crystal, space group, method, result
UNb3O10, Fddd, r2SCAN+U shifted to the HSE06 gap, refractive index at long wavelengths 2.22; electronic permittivity 4.94; refractive index at 589 nm 2.31; birefringence at long wavelengths 0.075; birefringence at 589 nm 0.070; onset of direct absorption at 1 per μm 3.88 eV
triclinic C24H30Cl2N6Pd, #2, r2SCAN+rVV10 shifted to the HSE06 gap, refractive index at long wavelengths 1.73; electronic permittivity 2.98; refractive index at 589 nm 1.76; birefringence at long wavelengths 0.132; birefringence at 589 nm 0.143; Abbe number 32
orthorhombic BeCsScSe3, #63, r2SCAN+rVV10 shifted to the HSE06 gap, refractive index at long wavelengths 2.34; electronic permittivity 5.49; refractive index at 589 nm 2.52; birefringence at long wavelengths 0.156; birefringence at 589 nm 0.272; onset of direct absorption at 1 per μm 2.59 eV
monoclinic AgNa4O8Pd3, #12, r2SCAN shifted to the HSE06 gap, refractive index at long wavelengths 2.54; electronic permittivity 6.48; refractive index at 589 nm 3.28; birefringence at long wavelengths 0.570; birefringence at 589 nm 1.835; onset of direct absorption at 1 per μm 2.04 eV
monoclinic CsRbS3Si, #12, r2SCAN+rVV10 shifted to the HSE06 gap, refractive index at long wavelengths 1.90; electronic permittivity 3.62; refractive index at 589 nm 1.95; birefringence at long wavelengths 0.087; birefringence at 589 nm 0.101; Abbe number 25
triclinic AgF8HgLi2, #2, r2SCAN shifted to the HSE06 gap, refractive index at long wavelengths 1.95; electronic permittivity 3.79; refractive index at 589 nm 2.79; birefringence at long wavelengths 0.868; birefringence at 589 nm 2.552; onset of direct absorption at 1 per μm 2.25 eV
tetragonal CmOCl, #129, r2SCAN shifted to the HSE06 gap, refractive index at long wavelengths 2.03; electronic permittivity 4.13; refractive index at 589 nm 2.06; birefringence at long wavelengths 0.035; birefringence at 589 nm 0.037; Abbe number 46
trigonal Al2La6S14Si, #143, r2SCAN shifted to the HSE06 gap, refractive index at long wavelengths 2.46; electronic permittivity 6.08; refractive index at 589 nm 2.60; birefringence at long wavelengths 0.048; birefringence at 589 nm 0.056; Abbe number 14
orthorhombic Be2K2O11Si3Zn2, #74, r2SCAN shifted to the HSE06 gap, refractive index at long wavelengths 1.61; electronic permittivity 2.61; refractive index at 589 nm 1.63; birefringence at long wavelengths 0.016; birefringence at 589 nm 0.017; Abbe number 68
tetragonal SrTe2, #140, r2SCAN+rVV10 shifted to the HSE06 gap, refractive index at long wavelengths 2.85; electronic permittivity 8.13; refractive index at 589 nm 3.64; birefringence at long wavelengths 0.699; birefringence at 589 nm 1.433; onset of direct absorption at 1 per μm 2.09 eV
Li4CoSiO6, C2, r2SCAN+U shifted to the HSE06 gap, refractive index at long wavelengths 2.14; electronic permittivity 4.58; refractive index at 589 nm 2.28; birefringence at long wavelengths 0.262; birefringence at 589 nm 0.345; Abbe number 9.7
SrNi2S4, P21/m, r2SCAN shifted to the HSE06 gap, refractive index at long wavelengths 2.90; electronic permittivity 8.42; refractive index at 589 nm 3.59; birefringence at long wavelengths 0.303; birefringence at 589 nm 0.924; onset of direct absorption at 1 per μm 1.98 eV
tetragonal BaLi2Se4Si, #121, r2SCAN+rVV10 shifted to the HSE06 gap, refractive index at long wavelengths 2.25; electronic permittivity 5.06; refractive index at 589 nm 2.35; birefringence at long wavelengths 0.015; birefringence at 589 nm 0.019; Abbe number 17
LuInI6, C2, r2SCAN shifted to the HSE06 gap+SOC, refractive index at long wavelengths 2.22; electronic permittivity 4.93; refractive index at 589 nm 2.44; birefringence at long wavelengths 0.068; birefringence at 589 nm 0.155; onset of direct absorption at 1 per μm 2.28 eV
monoclinic CeLa2Te6Tl3, #12, r2SCAN+rVV10 shifted to the HSE06 gap, refractive index at long wavelengths 2.71; electronic permittivity 7.32; refractive index at 589 nm 2.95; birefringence at long wavelengths 0.001; birefringence at 589 nm 0.026; onset of direct absorption at 1 per μm 2.89 eV
hexagonal Cl9Rb3V2, #194, r2SCAN+U+rVV10 shifted to the HSE06 gap, refractive index at long wavelengths 1.78; electronic permittivity 3.16; refractive index at 589 nm 1.82; birefringence at long wavelengths 0.002; birefringence at 589 nm 0.002; onset of direct absorption at 1 per μm 2.66 eV